Ti3GaC [Cmmm], neutral Ga vacancy, 30-atom cell
functional: hybrid DFT (HSE06)
density of states within about 0.4 eV of the Fermi level: 0.504 states/eV per atom

monoclinic Rb₂FeI₄ [P2₁, #4]
functional: PBEsol+DMFT
largest lasting moment of a d shell in the paramagnet: 3.875 μB
largest instantaneous moment of a d shell: 3.893 μB

tetragonal Pt₂Au(110) slab [I4/mmm, #139], t_film = 4.0 Å
functional: optB88-vdW
remark: doubtful: it includes the strain energy of another functional's geometry
surface energy: 1.8 J/m²

orthorhombic NaCNS(010) slab [Pnma, #62], t_film = 10.0 Å
functional: DFT (LDA)
electron affinity: 1.9 eV

Pd2AuAg2In2 [C2/m], (100) surface, 9.1 Å film
functional: DFT (r2SCAN)
remark: doubtful: the cells may differ in a second way, such as a distortion that only some of them made, so their differences needn't come from the stated change
surface energy: 1.0 J/m²

BaAg2Al [P63/mmc], Pd substituting for Ag, 1 in 16
functional: r²SCAN+SOC
density of states within about 0.4 eV of the Fermi level: 0.512 states/eV per atom

monoclinic Fe₂Nb₂O₇(110) slab [C2/m, #12], t_film = 10.0 Å
functional: DFT (r2SCAN)
surface energy: 0.3 J/m²

triclinic InSnSe₃ [P1̄, #2], neutral antisite Se on the In sublattice, 30-site supercell
functional: DFT (LDA)
density of states within about 0.4 eV of the Fermi level: 0.256 states/eV per atom

MnPt4Co5 [P4/m]
functional: DFT (LDA)
density of states within about 0.4 eV of the Fermi level: 1.528 states/eV per atom
spin polarisation near the Fermi level: -22.66 %
largest spin moment on one atom: 2.840 μB

A15 Mo3Ge [Pm-3n], Y substituting for Mo, 1 in 24
functional: hybrid DFT (HSE06)
substitution energy: 1.3 eV

tetragonal In₂AlN₃(100) slab [I4̄m2, #119], t_film = 6.7 Å
functional: DFT (LDA)
electron affinity: 4.8 eV

monoclinic ordered YSi₁.₅Ge₁.₅ [C2/m, #12]
functional: BEEF-vdW
remark: doubtful: it includes the strain energy of another functional's geometry
energy of formation: -0.4 eV per atom